DFT results

magnesium zinc oxide Mg4Zn3O7 (R3m), at 8 GPa; mBJ; calculated lowest direct band-gap energy E_dir 4.248 eV